{"formula": "CH2CHO + O → CH2CO + OH reaction with all species adsorbed on Ru(0001)", "xc": "rev-vdW-DF2", "length of the breaking C-H bond in the transition state [angstrom]": 1.55, "length of the forming H-O bond in the transition state [angstrom]": 1.30, "magnitude of the TS imaginary frequency with the slab atoms held fixed [cm-1]": 1521, "net adsorbate charge at the transition state from Bader analysis [e]": -1.23, "ZPE difference between transition state and initial state [eV]": -0.15}